FeNi4Al in C2/m / GGA-PBEsol / frequency of the lowest Γ-point optical mode (negative values denote imaginary frequencies): 129.6 cm⁻¹